First-principles data

TlAgTe [Pnma, #62], biaxially strained by -0.8% in the (001) plane by r2SCAN meta-GGA → frequency of the lowest Γ-point optical mode (negative values denote imaginary frequencies) 23.15 cm^-1
Sr2MgS3 [P-3m1] by rev-vdW-DF2 → frequency of the lowest Γ-point optical mode (negative values denote imaginary frequencies) 91.46 cm^-1
wurtzite BeO, biaxially strained by +2% in the (10-10) plane by DFT (PBEsol) → frequency of the lowest Γ-point optical mode (negative values denote imaginary frequencies) 315.6 cm^-1, ⟨ε_∞⟩ 3.136, orientationally averaged refractive index in the long-wavelength limit 1.771 [measured: unstrained BeO (P63mc): refractive index 1.73; unstrained BeO (wurtzite, P63mc): electronic permittivity 2.95]
Sr₄Cl₃FAt₄ [I-42m, #121] by HSE06+D3 → frequency of the lowest Γ-point optical mode (negative values denote imaginary frequencies) -31.78 cm^-1
InAl₂YO₆ [R-3, #148] by SevenNet-l3i5 (machine-learned potential) → frequency of the lowest Γ-point optical mode (negative values denote imaginary frequencies) 84.33 cm^-1
KLi2SbS4 [I-42m], +4.5% shear strain between [110] and [001] by r2SCAN meta-GGA → frequency of the lowest Γ-point optical mode (negative values denote imaginary frequencies) 89.24 cm^-1, ⟨ε_∞⟩ 4.124, orientationally averaged refractive index in the long-wavelength limit 2.031
Rb2KTlI4 [P2/m], +2.4% uniaxial strain along [100] by DFT (PBEsol) → frequency of the lowest Γ-point optical mode (negative values denote imaginary frequencies) 22.28 cm^-1, ⟨ε_∞⟩ 3.453, orientationally averaged refractive index in the long-wavelength limit 1.858
GdSH [P6₃/mmc, #194] by r2SCAN meta-GGA → frequency of the lowest Γ-point optical mode (negative values denote imaginary frequencies) 94.27 cm^-1
tetragonal scheelite VBiO₄, biaxially strained by +1% in the (001) plane by DFT (PBEsol) → frequency of the lowest Γ-point optical mode (negative values denote imaginary frequencies) 63.67 cm^-1, ⟨ε_∞⟩ 7.203, orientationally averaged refractive index in the long-wavelength limit 2.684, optical anisotropy Δn (n_e − n_o) -0.215 [measured: unstrained VBiO4 (phase not stated): refractive index 2.45 (at 670 nm, mean index)]
BaSrCaFeO5 [Imm2], at 8 GPa by DFT (PBEsol) → frequency of the lowest Γ-point optical mode (negative values denote imaginary frequencies) 104.3 cm^-1
Ti3Zn [P63/mmc] by DFT (PBEsol) → frequency of the lowest Γ-point optical mode (negative values denote imaginary frequencies) 115.8 cm^-1
HfTi2N2 [Immm], at 10 GPa by HISS → frequency of the lowest Γ-point optical mode (negative values denote imaginary frequencies) 163.7 cm^-1
CdSiBi₂ [I-42d, #122], ε_[100] = +2%, uniaxial by r2SCAN meta-GGA → frequency of the lowest Γ-point optical mode (negative values denote imaginary frequencies) 16.72 cm^-1
CdRbK₃As₂ [R3m, #160] by SevenNet-0 (machine-learned potential) → frequency of the lowest Γ-point optical mode (negative values denote imaginary frequencies) 37.42 cm^-1
AgNiTi₂ [P4mm, #99] by PET-OMat-S (machine-learned potential) → frequency of the lowest Γ-point optical mode (negative values denote imaginary frequencies) 132.2 cm^-1
Ca4ZnO5 [I4], +3.6% shear strain between [001] and [110] by DFT (PBEsol) → frequency of the lowest Γ-point optical mode (negative values denote imaginary frequencies) 100.4 cm^-1